Simulation summary

r2SCAN run on (100) monoclinic VAlO3 surface in P2_1/m, 19.6 Å thick film (remark: not the ground state) finished: electron affinity χ = 4.13 eV
PBEsol run on (10-10) hexagonal Hf3Rh2PdAl3 surface in P-62m, 12.3 Å thick film finished: specific surface energy = 2.31 J/m2
r2SCAN run on trigonal Ba3ScTi2O9 in P-3m1, Zr-on-Ti substitution (Zr_{Ti}), 1 of 4 replaced finished: substitution energy = -0.74 eV
rev-vdW-DF2 run on rhombohedral ordered InAs0.2Sb0.8 in R-3m finished: density of states within about 0.2 eV of the Fermi energy = 0.595 states/eV per atom